Simulation summary

Calculations on Ru on Ge's site in diamond-cubic Ge (Fd-3m) (at the measured lattice, charge -1, spin 1/2, about C3v symmetry, nucleus: Ru with 4 Ge at 2.34 to 2.37 Å, part of the defect and with the most spin) with PBEsol on HSE06 geometries (remark: not checked against measurements; sensitive to the k-mesh; rough, as it's sensitive to the k-mesh) yield a quadrupolar coupling constant of ruthenium-101 of -53.3 MHz.